Simulation summary

transition-state theory on r²SCAN+rVV10 run on amorphous SiO2 with 4.1 OH per nm², reaction O-H* + MoO2Br2 → O-MoO2Br* + HBr at a full inhibitor layer of (dimethylamino)trimethylsilane (bound by SiMe3(NMe2) + H* → SiC3H9* + C2H7N; 2.8 per nm²), less one molecule per cell,, 1.45 nm² cell, gas at 10 Pa (remark: not checked against measurements; one patch of a glass that a learned potential made; the slab has a lower form; with estimated vibrations) finished: decadic logarithm of the rate constant for release of the gaseous product from the surface in s⁻¹ at 400 °C = 12.5, log10 of the reaction probability per impingement at T = 400 °C = -6.2
LDA run on m-ZrO2 (space group P21/c) with substitutional Y at 6.25% of cation sites and F at 3.12% of anion sites, stress-free, Zr30Y2O62F2 SQS supercell, one configuration finished: orientationally averaged static dielectric constant, clamped cell = 19.0, smallest principal value of εr^S (static) = 15.7, intermediate principal static κ at fixed strain = 19.9, greatest principal value of the static relative permittivity tensor at zero strain change = 21.3
transition-state theory on optB88-vdW//r²SCAN+rVV10 run on hydroxylated m-ZrO2(-111) slab carrying 4.5 bridging OH per nm², reaction [C6H6N]* + MoCl5 → Cl* + [C6H6N]MoCl4 at a full inhibitor layer of aniline (bound by aniline + OH* → C6H6N* + H2O; 2.3 per nm²), less one molecule per cell,, 1.33 nm² supercell, gas pressure 10 Pa (remark: not checked against measurements; in the adsorbed product the ligand only bridges to the surface; its electronic state is in doubt; no saddle was found; other bonds change too; the products lie above the transition state; with estimated vibrations) finished: log10 of the site-normalised net rate (s⁻¹) at 250 °C, parallel reactions not considered = 0.6, log10 of the site-normalised net rate (s⁻¹) at 400 °C, parallel reactions not considered = 4.0, log10 of the site-normalised net rate (s⁻¹) at 550 °C, parallel reactions not considered = 4.0
ωB97M-V/SMD//B3LYP-D4 run on Zr–N bond-breaking step in wet etching of surface-oxidized zirconium nitride by aqueous H2O2 (ZrF3-NHZr(OH)3 cluster, no O–O scission), explicit solvation by 3 further H2O, 1 mol dm⁻³ etchant, mechanism in which the metal first coordinates the new ligand (remark: this method missed its lab check; includes the metal's uptake of water; the metal may hold too few waters; forms with a further bridge, which can be much lower, were left out) finished: reactant complex (RC) electronic energy relative to infinitely separated reactants = -241.5 kJ/mol, relative electronic energy of TS1 (Zr–O bond forming, separated reactants = 0) = -214.5 kJ/mol, ΔE_elec(separated reactants → IM1, bond unbroken, new metal-bound group other than H2O) = -225.0 kJ/mol, TS2 electronic energy (H transfer, vs. free reactants) = -228.9 kJ/mol, electronic energy of IM2 (uncleaved, with a new non-water group attached to the metal) relative to the sum of the isolated reactant energies = -254.0 kJ/mol, electronic energy of the third transition state relative to the separated reactants (Zr-O forms and Zr-N breaks) = -190.6 kJ/mol
r²SCAN+rVV10//rev-vdW-DF2 run on the reaction CH3CH2CH2* → CH3CHCH2* + H* on Ni-terminated δ-Ni2Si(100) (axes b < a < c) (remark: not checked against measurements) finished: reaction energy at infinite separation of the adsorbed species = -0.26 eV
RPBE//rev-vdW-DF2 run on CH3N* → CH3* + N* on the Al-terminated RuAl(100) surface (remark: not checked against measurements) finished: reaction energy at infinite separation of the adsorbed species = -0.50 eV
r2SCAN run on amorphous InGaZnO4 (cooled at 270 K/ps), O atom (bonded to 4 Zn at 1.89 to 2.10 Å), defect-free, quenched sample 6 (remark: such values missed their lab check; a learned potential made the glass) finished: electric quadrupole coupling constant C_Q of the O-17 nucleus = -1.60 MHz, ηQ = 0.61
ωB97M-V/SMD//B3LYP-D4 with no outer waters run on [Ga(HO2)(OH)(H2O)4]+ in aqueous media, octahedral, singlet, ligand bound by 1 O, protonated at O; ligand, in any protonation state: peroxide finished: HOMO energy level (E_HOMO) = -10.048 eV, LUMO level (possibly a diffuse orbital) = 0.383 eV, gas-to-solution transfer energy (continuum solvent model) = -360.2 kJ/mol, electric dipole moment with respect to the center of mass = 1.72 D
PBEsol ΔSCF on r²SCAN+rVV10 geometries run on bare C54-TiSi2(001), Si atom (in H7NSi3; bonded to 3 H and N, and to Ti of the surface) of reacted trisilylamine (split into H8NSi3 (on Si and Ti) and H (on Si and Ti)), coverage 0.64 per nm² (remark: its lab check passed, but had no case like this; the thin slab distorts; the surface is metastable, as it has a lower form; other products may be lower) finished: EB(Si 2p3/2) (EF = 0, calibrated to one experimental line) = 101.21 eV, XPS chemical shift of Si 2p3/2 from the substrate component = 2.06 eV
ωB97X-D3(BJ) run on gaseous PbCl3⁻, singlet, anion of: lead trichloride finished: Pb–Cl distance (center to ligand) = 2.548 Å, smallest Cl–Pb–Cl valence angle = 98 °, max. bond angle Cl-Pb-Cl = 99 °
transition-state theory on rev-vdW-DF2//r²SCAN+rVV10 run on amorphous Si3N4 with 4.3 NH2 and 4.3 NH per nm², reaction N-H* + HfI4 → N-HfI3* + HI at a full inhibitor layer of acetic acid (bound by AcOH + NH2* → C2H3O2* + NH3; 4.3 per nm²), less one molecule per cell,, 1.16 nm² cell, gas at 10 Pa (remark: not checked against measurements; its edge-sharing tetrahedra may be unusually reactive; one patch of a glass that a learned potential made; the slab has a lower form; with estimated vibrations) finished: log10 of the site-normalised net rate (s⁻¹) at 150 °C, parallel reactions not considered = -5.9, log10 of the site-normalised net rate (s⁻¹) at 250 °C, parallel reactions not considered = -2.9, log10 of the site-normalised net rate (s⁻¹) at 350 °C, parallel reactions not considered = -2.6
r²SCAN+rVV10 run on FE HfO2(111) (Pca2_1) between (111)-oriented platinum plates with no voltage across them, 6 cation planes thick, fcc Pt strained to fit the film, abrupt single-domain model, polarization counted from cubic fluorite, at the interface that the polarization points toward (remark: not checked against measurements; an electrode reconstructed) finished: vertical distance between the outermost film cations and the electrode's surface plane = 2.78 Å, buckling of the first electrode layer = 0.35 Å, Q_Bader/A of the electrode's nearer half = -1.83 e/nm², mean Bader charge q_Bader of the film's outermost O = -1.23 e, maximum height of the film's O atoms above its outermost cation plane = 0.84 Å
HSE06 run on wurtzite GaN doped with 20.8% Sc on the cation sites, stress-free, Ga38Sc10N48 SQS supercell, one configuration (remark: not checked against measurements) finished: basal-plane static dielectric constant at fixed strain = 9.94, εzz (static, z ∥ c) at constant strain = 11.69
PBEsol run on polar orthorhombic (Pca21) Hf0.5Zr0.5O2 with Al on 6.25% of the cation sites and compensating vacancies on 1.56% of the O sites, (001) film at +2% biaxial strain, one quasi-random Hf15Zr15Al2O63 cell, uniform polarization reversal with oxygen crossing the cation planes, through Pbcm (remark: not checked against measurements) finished: ferroelectric switching energy barrier = 163.7 meV per formula unit, relative energy of the reversed state (initial state = 0, dopants not redistributed) = 8.6 meV per formula unit, ferroelectric polarization Ps along c, half of the total reversal 2P_s = 74.7 μC/cm²
r2SCAN run on indium(III) arsenide (space group F-43m, cubic), tensile loading in the [100] direction, uniaxial stress state finished: deformation energy ΔE at 15% strain in tension = 110.8 meV/atom, deformation energy ΔE at 17.5% strain in tension = 151.0 meV/atom, deformation energy ΔE at 20% strain in tension = 196.7 meV/atom, deformation energy ΔE at 22.5% strain in tension = 247.1 meV/atom, deformation energy ΔE at 25% strain in tension = 301.5 meV/atom, deformation energy ΔE at 27.5% strain in tension = 358.3 meV/atom
r²SCAN molecular dynamics run on bare Ge(100), with buckled dimers (p(2×2)), recoil ejection of Ge from the surface, kick 25° from the outward normal at a random open azimuth to the Ge atom, which has 3 Ge-Ge bonds to the surface and is outermost, 1.28 nm² cell at 0 K (remark: this method missed its lab check on differences between elements' cohesive energies; from the kinematics of one elastic head-on hit from behind, so not a sputtering threshold) finished: min. He ion impact energy for threshold recoil = 30.2 eV, min. Ne ion impact energy for threshold recoil = 8.80 eV, min. Ar ion impact energy for threshold recoil = 6.54 eV, min. Kr ion impact energy for threshold recoil = 6.02 eV, min. Xe ion impact energy for threshold recoil = 6.53 eV, threshold incident electron energy Eth for knock-on ejection = 170 keV
PBEsol on r²SCAN geometries run on AlSb (space group F-43m), intrinsic stacking fault on (111), under 3% tensile strain along the plane's normal, counting the work against that constant stress (remark: not checked against measurements) finished: planar fault energy = 15.6 mJ/m²
optB88-vdW//rev-vdW-DF2 run on surface step CHCHC(O)CHCCHC* + O* → CCHC(O)CHCCHC* + OH* on the (0001) face of ruthenium (remark: the same calculation in rev-vdW-DF2 missed its lab check) finished: activation energy relative to the separately adsorbed reactants = 1.49 eV
r²SCAN with HSE06 band edges run on C-type yttria, Al_i, chemical potentials referenced to the elemental phases (remark: a lower state may be missing; an unsure finite-size correction; not checked against measurements) finished: midgap formation energy = -0.64 eV, defect charge state q (EF at midgap) = 3 e
HSE06 on r²SCAN geometries run on amorphous oxide of Ga and Zn in the atomic ratio 1:1, Zn atom (neighbours O at 1.93, 1.98, 1.99, 2.30 and 2.37 Å; H at 1.68 Å; nearest metal Zn at 3.00 Å; 1.68 Å from the defect) at interstitial H (charge 0; as H on metal; nearest metals Zn at 1.7 Å, Zn at 2.4 Å, Ga at 2.6 Å, Zn at 2.9 Å and Ga at 3.0 Å) (remark: a learned potential made the glass; this form is never the stable one in HSE06) finished: spin-up minus spin-down s-electron count in the atomic PAW sphere = -0.009 electrons, p component of the local spin magnetization in the PAW sphere = 0.012 electrons, l = 2 spin population in the atom's PAW augmentation sphere = 0.091 electrons
r²SCAN+rVV10 run on MgSiO3 glass, reaction Mg-O + HF → Mg-F + H-O of one molecule with one Mg-O bond, attack at Mg in 5-fold O coordination, leaving O attached to 1 Si and 1 Mg with a bond angle of 148°, at one 1.86 Å bond selected for a low-energy TS (remark: a learned potential made the glass; the molecule falls apart with no barrier; the attacked bond doesn't fully break) finished: zero-point contribution to the energy of reaction (referenced to the isolated molecule and pristine glass) = 0.06 eV
transition-state theory on rev-vdW-DF2//r²SCAN+rVV10 run on bare Mo(110), reaction [C4H10O3P]* + Mo(CO)6 → [C4H10O3P]Mo(CO)5* + CO at a full inhibitor layer of butylphosphonic acid (bound by BuPO3H2 → PC4H10O3* + ½ H2; 5.9 per nm²), less one molecule per cell,, 1.54 nm² cell, gas at 10 Pa (remark: not checked against measurements; from a constrained structure, not a true saddle; the final products' energy is unknown; the reference layer relaxed to a lower form; with estimated vibrations) finished: log10 of the site-normalised net rate (s⁻¹) at 150 °C, parallel reactions not considered = -70.5, log10 of the site-normalised net rate (s⁻¹) at 250 °C, parallel reactions not considered = -57.7, log10 of the site-normalised net rate (s⁻¹) at 350 °C, parallel reactions not considered = -49.0
r2SCAN run on CuAl2 (space group I4/mcm), Zr on Cu's site (remark: not checked against measurements) finished: Zr impurity formation energy, referenced to bulk Zr and bulk Cu = 1.90 eV
harmonic transition-state theory on rev-vdW-DF2 run on reaction Sc(Me-amd)Cp2* + H* → ScCp2* + HMe-amd* on Al/Sc-terminated Al3Sc(111), HMe-amd: N,N'-dimethylacetamidine, Me-amd: N,N'-dimethylacetamidinate (remark: this method missed its lab check on barriers; only an estimate, as no saddle converged) finished: log10 of the forward rate constant in site⁻¹ s⁻¹ at 200 °C and unit coverages = -15.1, log10 of the forward rate constant in site⁻¹ s⁻¹ at 300 °C and unit coverages = -10.2, log10 of the forward rate constant in site⁻¹ s⁻¹ at 400 °C and unit coverages = -6.7, log10(k_rev/s⁻¹) at 300 °C, per site at unit coverages = -6.8